{"formula": "clean Mo(110)", "case": "C atom (bonded to 3 H and Pt, and to Mo of the surface; one of 2 alike) of intact adsorbed Pt(MeCp)Me3, 0.89 nm⁻² coverage", "xc": "r2SCAN on r2SCAN+rVV10 geometries", "remark": "partly dissociated, with a bond stretched by over 18%", "Bader effective charge of carbon in the ground state [e]": -0.26, "Bader charge of C with the core hole (hole charge included) [e]": -1.12, "gain in QTAIM electron population of the adsorbate due to the core hole (exaggerates the charge transfer)": 0.65}
{"formula": "F-terminated monoclinic HfO2(001) (7.6 bridging F/nm²)", "case": "surface Hf atom (bonded to 4 O and 2 F, and to F of the adsorbate; 1.0 Å below the adsorbate-free surface's top heavy atom) beside reacted ClF3 (split into ClF2 (on O) and F (on Hf)), 0.95 nm⁻² coverage", "xc": "r2SCAN+rVV10", "remark": "one of several forms of this termination; the surface is metastable, as it has a lower form; other products may be lower", "smallest bond length d(Hf–O) [Å]": 2.03, "maximum Hf–O bond length [Å]": 2.32, "smallest bond length d(Hf–F) [Å]": 2.09, "maximum Hf–F bond length [Å]": 2.11, "r(Hf_surf–F_ads) [Å]": 1.97}
{"formula": "non-crystalline HfO2 layer over a non-crystalline InGa3Zn2O8 underlayer", "case": "added N atom (bonded to 1 Ga at 1.87 Å and 2 Hf at 1.98 to 2.06 Å; 0.8 Å into the amorphous HfO2 from the interface) at an O vacancy with 2 N in place of 2 O beside it (charge 0; 0.2 Å into the amorphous InGa3Zn2O8 from the interface) in a stack", "xc": "HSE06 ΔSCF", "remark": "atoms' shifts narrowly missed their lab check; one small model of the interface; includes a wider rearrangement of the stack; atoms move off their sites", "core-level N 1s binding energy (on a scale that puts the mean O 1s line of the amorphous HfO2 at 531 eV, calibrated to one measured line of each element) [eV]": 396.58}
{"formula": "wurtzite zinc monoxide", "case": "point defect As_O, μ_tot(q = +3) = 0 μB, μ_tot(q = +2) = 1 μB", "xc": "r²SCAN", "remark": "it has rearranged away from the named sites; the same atoms are lower as another defect; a lower electronic state was found; one charge is never the lowest (negative U); one vibration describes it poorly; such values missed their lab check", "dimensionless Huang–Rhys coupling constant S for the defect relaxing in charge state +3 from its charge +2 geometry": 40, "effective vibrational quantum ħΩ at charge +3 along the generalized coordinate Q between charge states +3 and +2 [meV]": 27, "effective vibrational quantum ħΩ at charge +2 along the generalized coordinate Q between charge states +3 and +2 [meV]": 22}
{"formula": "isolated Cu adatom at the A step of stepped Au(111) (square microfacet)", "xc": "GGA-PBEsol", "remark": "the same calculation in r2SCAN+rVV10 missed its lab check on metal adatoms", "adsorption energy of the adatom attached to the step from the lower terrace, free-atom reference (negative = bound) [eV]": -3.728}
{"formula": "BaF2(111)", "case": "reaction Ba* + F* + SiCl4(g) → BaCl* + SiFCl3(g) at a top Ba atom (originally bonded to 7 F), 1.48 nm² cell", "xc": "rev-vdW-DF2//r2SCAN+rVV10", "remark": "not checked against measurements", "ΔE of ligand uptake [eV]": -0.70}
{"formula": "4H-polytype SiC(000-1) with a single H on each top C atom, after it has adsorbed 2.0 O per nm²", "case": "removal of one surface atom as SiO(g), A = 0.98 nm² per surface cell", "xc": "rev-vdW-DF2//r2SCAN+rVV10", "remark": "not checked against measurements; a rebuilt layer, which a real surface needn't reach; an upper bound; on the hexagonally stacked one of this polytype's two terraces", "removal energy of the most easily removed site found, with surface species providing any ligands [eV]": 4.27}
{"formula": "a-In–Ga–Zn–O with cation ratio In:Ga:Zn = 1:1:4", "case": "Zn atom (neighbours O at 1.87, 1.92 and 2.00 Å; nearest metal Ga at 2.64 Å; 4.89 Å from the defect) at an O vacancy holding one H (charge 0; as H on metal; the missing O was bonded to 2 Ga and 2 Zn; nearest metals Ga at 1.8 Å, Zn at 1.8 Å, Zn at 2.5 Å, Ga at 2.6 Å and Zn at 3.3 Å)", "xc": "HSE06 on r2SCAN geometries", "remark": "a learned potential made the glass; it may ionize in a larger cell; this form is never the stable one in HSE06", "s-like net spin within the atom's PAW radius [electrons]": 0.027, "α minus β p-electron population in the atom's PAW sphere [electrons]": 0.041, "net spin of d character in the atom's projector augmented-wave sphere [electrons]": 0.020}
{"formula": "Ir(100) with adsorbed cyclo-CH(O)CHCHCHCH", "xc": "optB88-vdW//rev-vdW-DF2", "remark": "the same calculation in rev-vdW-DF2 missed its lab check", "reaction energy to form it from the gases H2O, CH4 and H2 [eV]": 4.02}
{"formula": "a shorted capacitor of polar (Pca21) Hf0.5Zr0.5O2 (001) between O-ended RuO2(100) electrodes", "case": "8 cation planes thick, ordered alloy, rutile RuO2 strained to fit the film, abrupt single-domain model, polarization counted from cubic fluorite, with 1/2 N added for each outermost cation at its top interface, polarized away from the top interface", "xc": "r2SCAN+rVV10", "remark": "not checked against measurements; sensitive to spin", "normal component of the electric field within the film (negative if directed against the polarisation) [MV/cm]": -7.5}
{"formula": "α-cristobalite SiO2(101) bearing 4.9 Si-H bonds per nm²", "case": "C atom (in C2H5O2; bonded to H, 2 O and C) of reacted acetic acid (turned into C2H5O2 (with H from the slab, on Si)), 0.61 nm⁻² coverage", "xc": "r2SCAN ΔSCF on r2SCAN+rVV10 geometries", "remark": "its lab check passed, but had no case like this; other products may be lower", "C 1s binding energy (referenced to the vacuum level of the adsorbate-free surface, calibrated to one measured line) [eV]": 293.56}
{"formula": "cubic Y2O3", "sg": "Ia-3", "case": "F on O's site next to Zr on Y's site, charge 0, on the Y site with 6 O at 2.25 to 2.33 Å, atom: F with 3 Y at 2.25 to 2.38 Å and 2 O at 2.80 to 2.86 Å, part of the defect", "xc": "HSE06 ΔSCF on r2SCAN geometries", "remark": "such values missed their lab check, which had only other elements", "F 1s BE shift referenced to the fluorine-on-oxygen defect with charge +1 [eV]": -1.03}
{"formula": "a Ga vacancy near the interface of HfO2 on GaN(0001)", "case": "0.9 Å into the GaN from interface 1, the Ga face, (0001), of GaN against HfO2, at a site bonded to 3 N + 1 O", "xc": "HISS", "remark": "one site in one model; a metastable level in HSE06; the defect moves or rebonds away from this site; includes a wider rearrangement of the stack; not converged with the cell's size; the same calculation in HSE06 missed its lab check", "E(+3/-2) − E_V, with E_V of GaN [eV]": 2.23, "E(+1/0) − E_V, with E_V of GaN [eV]": 3.16}
{"formula": "amorphous Ga-Zn-O with Ga:Zn = 5:1", "case": "Ga atom (bonded to 5 O; 3.95 Å from the defect) at interstitial H (charge +1; as a hydroxyl; nearest metals Ga at 2.4 Å, Ga at 2.4 Å, Ga at 2.6 Å, Zn at 2.7 Å and Zn at 3.1 Å)", "xc": "HSE06 on r2SCAN geometries", "remark": "such values missed their lab check; a learned potential made the glass", "quadrupole interaction constant C_Q of the ⁷¹Ga nucleus [MHz]": 17.8}
{"formula": "(Ba, Ta) co-doped monoclinic ZrO2 (P21/c) with 3.12% Ba and 6.25% Ta on the cation sites", "case": "zero pressure, one Zr29Ta2BaO64 SQS", "xc": "LDA", "remark": "not checked against measurements", "energy difference from the polar Pca2_1 phase, E − E(Pca2_1) [meV per formula unit]": -32.3}
{"formula": "B3-type GaN with cation-site occupancies of 8.33% Li and 8.33% Ta", "case": "zero pressure, one Ga40Li4Ta4N48 SQS", "xc": "LDA", "remark": "not checked against measurements", "relative energy with respect to the wurtzite phase [meV per formula unit]": -21.7}